Compound & Symmetry & Theory & Result \\
\hline
La2Au3Sn6 & I4mm & r2SCAN meta-GGA & color coordinate L* 82; a* (CIELAB colour) -1; CIELAB b* (+ yellow, − blue) 1; metric chroma C*$_{ab}$ 1 \\
As$_{2}$Pb$_{2}$Po$_{5}$ & P$\bar{3}$m1 & r2SCAN+rVV10 & As–Po nearest-neighbor distance 2.95 Å; Pb–Po nearest-neighbor distance 3.27 Å \\